DFT results

Formula  Space group  Theory  Remark  Result
Ba2SrAlO  P4/mmm  r2SCAN+rVV10  -  unscreened plasma energy of free electrons 1.91 eV; least unscreened plasma energy over polarisations 1.84 eV; lowest plasmon 6.79 eV; sunlight absorbed by an opaque piece 58 %; daylight through a 10 nm film 43 %; width of hyperbolic range 0.00 eV
calcium iridium silicide CaIrSi  P4/nmm  r2SCAN meta-GGA  metallic, and in good metals electrons carry most of the heat  bulk over shear modulus 1.41; longitudinal sound speed 4.65 km/s; transverse sound speed 2.81 km/s; mean sound speed 3.10 km/s; Debye temperature 342 K; minimum lattice thermal conductivity 0.78 W/(m K)
BiFeO5As  P-1  r2SCAN+U  -  elastic constant (C45) 8.1 GPa; elastic constant (C46) 8.0 GPa; elastic constant (C56) 5.1 GPa
radium scandium tungsten oxide Ra2ScWO6  R-3m  HSE06 hybrid DFT  -  calculated least direct gap 1.19 eV
lanthanum indium silicide La5In2Si  Pbam  r2SCAN meta-GGA  -  field gradient Vzz (In) 6.10 ×10²¹ V/m²; field gradient's asymmetry (In) 0.59; quadrupole coupling size (In) 114 MHz; highest NQR line (In) 18.4 MHz; field gradient Vzz (Si) 2.25 ×10²¹ V/m²; field gradient's asymmetry (Si) 0.52
CsAgHfBr6  P-31c  r2SCAN+rVV10  -  electrons per atom (filled shells, Cs 5p) 6.0; band centre from the valence band top (filled shells, Cs 5p) -7.42 eV; electrons per atom (filled shells, Ag 4d) 9.9; band centre from the valence band top (filled shells, Ag 4d) -1.79 eV; electrons per atom (filled shells, Hf 5d) 2.5; electrons per atom (filled shells, Br 4p) 5.4
PbSnO3  Fd-3m  r2SCAN meta-GGA  -  mean Bader basin volume (Pb) 24.0 Å³; mean Bader basin volume (Sn) 10.0 Å³; mean Bader basin volume (O) 13.6 Å³
gold germanide Au7Ge  Fm-3m  r2SCAN meta-GGA  -  states at the Fermi level per eV per atom of its element (Au 5d) 0.077; states at the Fermi level per eV per atom of its element (Ge 4s) 0.065; states at the Fermi level per eV per atom of its element (Ge 4p) 0.50